DFT results

HfSnSe4, freestanding sheet, ε_biax = +1% in plane
functional: PW91
strain energy: 1.890 meV/atom
average in-plane stress (tensile positive): 0.715 N/m

La2RuAlO6 (I4/m), +1.5% biaxial strain in the (001) plane
functional: GGA-PBEsol
electronic density of states near the Fermi level (within about 0.2 eV): 0.413 states/eV per atom
electron spin polarization in an energy window around E_F: -83.23 %
maximum spin magnetic moment on a single atom: 0.707 μ_B
strain energy: 5.063 meV/atom
average in-plane stress (tensile positive): 4.728 GPa

Fe3Co5 (Amm2, orthorhombic)
functional: MEAM (force field)
remark: without LO-TO splitting
ω_max(Γ): 317 cm-1

1T-SnSSe, at 4 gigapascals
functional: PBE+D3(BJ)
cell length a: 3.704 Å
cell length c: 5.533 Å
ρ_calc: 5.803 g/cm³
mean NN distance: 2.617 Å
shortest Se nearest-neighbour distance: 2.673 Å
longest Se bond length in the first coordination shell: 2.673 Å

Mo2S3Se (P2_1/m, monoclinic), +1.2% biaxial strain parallel to (001)
functional: GFN1-xTB (tight binding)
remark: doubtful: it relaxed to a cell whose proportions differ from the given one's by over 8%
atomic volume: 18.9 Å^3/atom

TiNbSi4 (F222, orthorhombic), +1.5% biaxial strain parallel to (100)
functional: GGA-PBEsol
atomic volume: 14.4 Å^3/atom

SiTeO4 (Cmmm, orthorhombic)
functional: SevenNet-l3i5 (machine-learned potential)
atomic volume: 11.0 Å^3/atom

W3Pt (Pm-3m, cubic)
functional: GGA-PBE
electronic density of states near the Fermi level (within about 0.2 eV): 0.768 states/eV per atom
mean carrier speed at the Fermi energy: 6.056 10⁵ m/s
modulus of rigidity (Hill average): 121.6 GPa
polycrystalline Young's modulus (Hill): 321.3 GPa
elastic stiffness c11: 386.4 GPa
elastic stiffness c12: 256.4 GPa

Ta2Ru2Ni3Si8 (R3m, rhombohedral), +1% biaxial strain parallel to (0001)
functional: DFT-LDA
electronic density of states near the Fermi level (within about 0.4 eV): 0.482 states/eV per atom

CrOCl (chromium(III) oxychloride), freestanding sheet
functional: RPBE+U
theoretical band-gap energy: 1.94 eV

AuInCl4 (C2/m, monoclinic), at 1 gigapascals
functional: SCAN
theoretical band-gap energy: 1.21 eV

PbZr3O4F6 (Fm-3m), at 12 GPa
functional: HSE06@PBE
theoretical smallest valence-to-conduction band gap at the same k-point: 4.780 eV

fcc titanium
functional: GGA-PBEsol
bulk modulus: 117 GPa
expt.: Ti (P63/mmc): bulk modulus 104 GPa (293 K)

Si2GeSn (P-4m2, tetragonal), -2.4% biaxial strain parallel to (001)
functional: GFN1-xTB (tight binding)
lowest ω_opt(Γ) (< 0 if imaginary): 35.75 cm-1

NbWS3Se (P3m1, trigonal), -1.5% biaxial strain parallel to (0001)
functional: rev-vdW-DF2
electronic density of states near the Fermi level (within about 0.2 eV): 0.451 states/eV per atom
strain energy: 7.223 meV/atom
average in-plane stress (tensile positive): -3.903 GPa

TiNbO4 (Cmmm, orthorhombic)
functional: r²SCAN
remark: doubtful: it includes the strain energy of another functional's geometry
ΔH_f: -2.98 eV atom⁻¹